crystal	space group	case	theory	calculated band gap [eV]
barium nickelate	P6_3mc	-1% isotropic strain within the (0001) plane	r2SCANh	2.6